Simulation summary

| compound | symmetry | functional | result |
|---|---|---|---|
| Cd3MnI8 | R-3m, no. 166 | r2SCAN+U+rVV10 | absolute value of the spin moment μS at the Mn site (SOC included) 4.64 μ_B |
| Cs3UCl6 | P2_1/c, no. 14 | r2SCAN+U | absolute value of the spin moment μS at the U site (SOC included) 2.61 μ_B; net spin moment with SOC 2.90 μB per formula unit |
| Tl3Cu2F7 | I4/mmm, no. 139 | r²SCAN | absolute value of the spin moment μS at the Cu site (SOC included) 0.74 μ_B |
| BaAgAmS3 | C2/m | r2SCAN+rVV10 | absolute value of the spin moment μS at the Am site (SOC included) 5.66 μ_B; net spin moment with SOC 5.84 μB per formula unit |
| Hg3FeO2F6 | R-3m | r2SCAN+U+rVV10 | absolute value of the spin moment μS at the Fe site (SOC included) 4.05 μ_B; absolute value of the spin moment μS at the O site (SOC included) 0.27 μ_B; net spin moment with SOC 5.41 μB per formula unit |
| AcAlIrO6 | P312, no. 149 | r²SCAN | absolute value of the spin moment μS at the Ir site (SOC included) 1.06 μ_B; absolute value of the spin moment μS at the O site (SOC included) 0.16 μ_B |
| Ra2CdNpO6 | Fm-3m, no. 225 | r2SCAN+U | absolute value of the spin moment μS at the Np site (SOC included) 0.98 μ_B |
| NaTl2MnCl5 | Cmc2_1, no. 36 | r2SCAN+U+rVV10 | absolute value of the spin moment μS at the Mn site (SOC included) 4.51 μ_B |
| Sc8SnSb5 | I-4, no. 82 | r²SCAN | absolute value of the spin moment μS at the Sc site (SOC included) 0.42 μ_B; net spin moment with SOC 5.00 μB per formula unit |
| FeCoRhPt | I-4m2, no. 119 | r²SCAN | absolute value of the spin moment μS at the Fe site (SOC included) 3.32 μ_B; absolute value of the spin moment μS at the Co site (SOC included) 2.24 μ_B; absolute value of the spin moment μS at the Rh site (SOC included) 0.82 μ_B; absolute value of the spin moment μS at the Pt site (SOC included) 0.42 μ_B; net spin moment with SOC 6.54 μB per formula unit |
| Rb2Pu3ZrO12 | R-3, no. 148 | r2SCAN+U | absolute value of the spin moment μS at the Pu site (SOC included) 1.80 μ_B; net spin moment with SOC 5.74 μB per formula unit |
| Cs2VTeSe2 | C2/m, no. 12 | r2SCAN+rVV10 | absolute value of the spin moment μS at the V site (SOC included) 0.50 μ_B |